## Si-I, complex of S on a lattice site and Se on a lattice site, net spin 1 μB at charge +1 and 0 μB at charge 0
DD-r2SCAN results
remark: depends on the cell's size; such values missed their lab check
relaxation energy (charge +1, from the geometry of charge 0): 0.02 eV
Huang Rhys factor (charge +1, from the geometry of charge 0): 0.69
effective phonon energy (charge +1, along the +1/0 configuration coordinate): 23 meV
relaxation energy (charge 0, from the geometry of charge +1): 0.01 eV
Huang Rhys factor (charge 0, from the geometry of charge +1): 0.67
effective phonon energy (charge 0, along the +1/0 configuration coordinate): 22 meV

## cubic In2O3, complex of the H interstitial and an O interstitial, net spin 1 μB at charge +2 and 0 μB at charge +1, in a metastable form at charge +2
DD-r2SCAN results
remark: the pair isn't bound at some charges; the host also self-traps holes; from an extrapolated curve; such barriers missed their lab check, and real ones can be far lower
classical capture barrier from the configuration-coordinate curves (hole capture at charge +1): 0.09 eV
Marcus capture barrier (hole capture at charge +1): 0.10 eV

## the transition state of the gas-phase abstraction Ir(cod)Cp + OH → Ir(cyclo[CH2CH2CHCHCH2CHCHCH])Cp + H2O, doublet path; cod: 1,5-cyclooctadiene
ωB97X-D3(BJ) results
C-H distance (breaking bond): 1.18 Å
C-H Mayer bond order (breaking bond): 0.74
O-H distance (forming bond): 1.43 Å
O-H Mayer bond order (forming bond): 0.28

## β-Si3N4(0001) slab capped with 6.0 OH/nm² and 6.0 NH/nm², etch step (*N)2(*NH)SiF + HF(g) + NH3(g) → (*N)(*NH)SiF2 + *NH + NH3(g) (HF breaking the Si-N back bond (to *N), with NH3 as the proton's relay), 1.50 nm² cell
r2SCAN+rVV10 results
remark: this method missed its lab check on barriers; a proton is already shared or passed in the adsorbed state; the surface is metastable, as it has a lower form
activation barrier (from the adsorbed state): 1.15 eV

## amorphous Ga2O3, O atom (neighbours Ga at 1.82 Å (which has 4 O), Ga at 1.93 Å (5 O), Ga at 1.95 Å (5 O)), defect-free, quenched sample 8, 1 eV broadening, energy scale calibrated to ZnO's measured peak
LAK with a full core hole on r2SCAN geometries results
remark: such values missed their lab check; a learned potential made the glass
onset of the O K-edge absorption (where the cross-section reaches 0.25 Mb): 532.46 eV
centroid of the O K-edge absorption (over 528 to 548 eV): 538.98 eV
peak energy of the O K-edge absorption (1st of 4 peaks): 535.5 eV
peak energy of the O K-edge absorption (2nd of 4 peaks): 539.4 eV
peak energy of the O K-edge absorption (3rd of 4 peaks): 542.7 eV
peak energy of the O K-edge absorption (4th of 4 peaks): 546.3 eV

## ferroelectric LiTaO3 [R3c], Nb on Li's site
DD-RSH-CAM results
remark: less sure for a partly filled d or f shell
transition level above valence band (+4/+3): 4.41 eV
transition level below conduction band (+4/+3): 2.13 eV
transition level above valence band (+3/+2): 5.00 eV
transition level below conduction band (+3/+2): 1.54 eV
transition level above valence band (0/-2): 5.68 eV
transition level below conduction band (0/-2): 0.86 eV

## HfO2 [#29], complex of Mg substituting for Hf and Mg substituting for Hf, charge -1, spin 1/2, about C1 symmetry, nucleus: Mg with 7 O at 1.95 to 2.35 Å, part of the defect, 2.06 Å from the atom with the most spin
DD-PBE0 on HSE06 geometries results
remark: this charge is never the stable one; the electron may be partly the host's own; the sign means little, as η is near 1
quadrupole coupling eQVzz/h of ²⁵Mg: 5.84 MHz

## gaseous chlorine monofluoride (ClF), Cl atom (bonded to F), isolated molecule
CCSD(T) with a fixed core hole on r2SCAN+rVV10 geometries results
core-level Cl 2p3/2 binding-energy shift (relative to Cl bonded to H in gaseous HCl): 1.94 eV

## amorphous mixed oxide of indium, gallium and zinc in the atomic proportions 1:3:2, O atom (bonded to 3 Ga; 3.57 Å from the defect) at an O vacancy (charge 0; the missing O was bonded to 2 Ga and 1 Zn; nearest metals Ga at 1.7 Å, Ga at 1.7 Å, Zn at 2.8 Å, Ga at 3.2 Å and Ga at 3.3 Å)
r²SCAN results
remark: such values missed their lab check; a learned potential made the glass
quadrupole coupling C_Q of ¹⁷O: 6.37 MHz
field-gradient asymmetry η: 0.13

## a-InGaZnO4 (cooling rate 3 K/ps), O atom (neighbours Ga at 1.79 Å (which has 4 O), In at 2.08 Å (6 O), In at 2.19 Å (6 O)), defect-free, quenched sample 7, 1 eV broadening, energy scale calibrated to ZnO's measured peak
LAK with a full core hole on r2SCAN geometries results
remark: not checked against measurements; a learned potential made the glass
peak cross-section of the O K-edge absorption (1st of 3 peaks): 0.93 Mb
peak cross-section of the O K-edge absorption (2nd of 3 peaks): 0.81 Mb
peak cross-section of the O K-edge absorption (3rd of 3 peaks): 0.45 Mb

## clean Ag(111) surface, band of the symmetric Si-C stretch of CH3 bonded to Si (one mode per cell) at the reacting site after the step SiMe3(NMe2) → SiMe3* + NMe2*, 1.2 nm² cell
GGA-PBEsol results
remark: the product may have lower forms
mean length of the stretching bonds: 1.894 Å

## loss of one N(CH3)2 ligand from Al(N(CH3)2)2Cl* to form Al(N(CH3)2)Cl* and N(CH3)2* on aluminum-terminated Ni2Al3(10-11)
r2SCAN+rVV10//rev-vdW-DF2 results
remark: the same calculation in rev-vdW-DF2 missed its lab check
activation barrier from the adsorbed reactant: 0.93 eV
energy of the transition state relative to the gas-phase reactant: -2.64 eV